* Ga2SbP in I-42d, (110) surface: r2SCAN ionization potential 5.09 eV